Simulation summary

an interstitially incorporated O2 molecule in amorphous indium-gallium oxide (In:Ga molar ratio of 1:5) (void-adjacent site whose q = 0 configuration is triplet O2 with neither O metal-bound) was studied in HISS (remark: a learned potential made the glass; not checked against measurements, and a related check on crystals missed; one site in one model), where its (0/-) CTL below the CBM equals 1.47 eV.